Within rev-vdW-DF2, the bond-breaking step that turns adsorbed RuHF4 into adsorbed RuF4 plus hydrogen adatom on Al/Ru-terminated RuAl(110) is found to have a TS Ru···H distance (bond cleavage) of 2.23 Å, an imaginary frequency of the transition state (magnitude, rigid slab) of 577 1/cm, a net charge on the adsorbate at the saddle point (Bader partitioning) of -1.73 e and a ZPVE correction to the forward barrier height of -0.07 eV.